Calculated properties

crystal & space group & case & theory & result \\
\hline
LuHfN$_2$Cl & No. 156 & - & r2SCAN+rVV10 & volume 16.3 Å³ per atom \\
NaLa$_3$Se$_5$ & No. 193 & - & DFT-HSE06 & computed least direct gap 1.34 eV \\
VSbO$_4$ & No. 63 & - & r2SCAN+U & volume 15.2 Å³ per atom \\
Cs2S & P42/mnm & - & DFT-PBE & magnetic moment 0.00 μB per atom \\
Mn$_{13}$Fe$_4$Co$_3$B$_{19}$ & No. 1 & - & DFT-r2SCAN & largest atomic moment 2.25 μB; magnetisation 1.35 T; size of the spin polarisation at Fermi level 38 %; lead of parallel spins over the best other order 33 meV per magnetic atom \\
Mg$_2$B$_2$O$_5$ & No. 2 & - & DFT-HSE06 & computed least direct gap 7.27 eV \\
LaThPS$_3$ & No. 11 & - & DFT-r2SCAN & volume 22.4 Å³ per atom \\
NaBa$_2$CuO$_4$ & No. 139 & - & DFT-PBE & volume 16.4 Å³ per atom \\
LaPCl & P21/c & - & r2SCAN+rVV10 & density 4.40 g/cm³; cohesive energy 5.06 eV/atom \\
Y$_3$Pt$_2$P$_2$ & No. 166 & - & r2SCAN+rVV10 & formation energy -1.28 eV per atom \\
Lu2CuPS2 & C2 & - & DFT-r2SCAN & density 6.93 g/cm³; cohesive energy 5.32 eV/atom \\
SrMnCrThO6 & P-1 & - & r2SCAN+U & magnetic moment 0.00 μB per atom \\
CaNiIr$_4$ & No. 187 & - & DFT-r2SCAN & shear modulus 86 GPa; Young's modulus 227 GPa \\
LaTiTaO$_6$ & No. 5 & - & DFT-r2SCAN & volume 12.8 Å³ per atom \\
Ba$_2$Ca$_5$ & No. 139 & - & DFT-r2SCAN & volume 49.7 Å³ per atom \\
BaHg(CO$_3$)$_2$ & No. 14 & gap: HSE06, wavelength: 589, thickness: 500 & an independent-particle absorption spectrum (r2SCAN, shifted to HSE06's gap) & Abbe number 45.1 \\